{"compound": "lithium niobate-type magnesium titanate", "method": "HLE16", "remark": "doubtful", "electron effective mass m* [m₀]": 2.27}